compound & space group & functional & remark & calculated band gap E$_{g}$ [eV] & experiment \\
\hline
Cu$_{2}$Pd$_{3}$O$_{5}$ & P4$_{2}$/m & r²SCAN+U & - & 0.45 & - \\
EuDy2Ta2WN6 & Cmcm & HSE & 4f levels left out & 0.00 & - \\
Li$_{2}$In$_{2}$AlGe$_{2}$As & Cmc2$_{1}$ & HSE & - & 0.80 & - \\
TlScTe$_{2}$ & R-3m & r²SCAN+rVV10 & - & 0.18 & - \\
GaSO3Cl2F & No. 2 & r²SCAN0 & - & 7.40 & - \\
Tl$_{2}$LaBr$_{5}$ & Pnma & HSE & - & 3.79 & - \\
Li$_{2}$Ba$_{4}$SrGa$_{2}$P$_{4}$H$_{2}$S$_{2}$ & Pm & r²SCAN & - & 1.01 & - \\
lead zirconate titanate 50/50 & R3m & HSE & - & 3.88 & - \\
ZrWGe & P4/nmm & r²SCAN & - & 0.00 & - \\
CdGa$_{6}$As$_{4}$Se$_{4}$ & F-43m & DD-r²SCANH with spin-orbit coupling & - & 0.76 & - \\
sulfurous anhydride & Aea2 & r²SCAN+rVV10 & - & 2.83 & - \\
CrMoO$_{6}$ & P2$_{1}$/c & HSE & - & 3.30 & - \\
BaAgCuGeTe4 & P31 & HSE & - & 1.11 & - \\
alpha-cesium monoantimonide & - & r²SCAN & - & 0.81 & band gap 0.8 eV \\
Zn$_{2}$AsN$_{3}$ & Cmc2$_{1}$ & HSE & - & 3.03 & - \\
Cs$_{5}$NiO$_{2}$(O$_{2}$)$_{2}$ & P-1 & r²SCAN+U & - & 0.26 & - \\
NaCoGeO4 & P2/m & HSE & - & 4.19 & - \\
NaMoIO$_{6}$ & P2$_{1}$2$_{1}$2 & r²SCAN+rVV10 & - & 3.43 & - \\
stannite-type Ag2ZnGeS4 & - & HSE & - & 1.72 & band gap 2.5 eV (tetragonal) \\
CaGeP$_{2}$S$_{6}$ & P1 & DD-r²SCANH with spin-orbit coupling & - & 3.14 & - \\
BaCaYInTe$_{4}$ & P2/m & HSE & - & 1.31 & - \\
BeB$_{2}$CN$_{4}$ & I-42m & HSE & - & 5.58 & - \\
PrNi2AlSi2 & Cmmm & GGA-PBEsol & 4f levels left out & 0.00 & - \\
ordered Mg$_{0.5}$Zn$_{0.5}$S & Pna2$_{1}$ & HSE & - & 3.97 & - \\